First-principles data

Ba2CuO3 (barium copper oxide) in Immm, orthorhombic, platinum-on-copper substitution, 1 out of 5 | DFT (PBEsol) | substitution energy -0.20 eV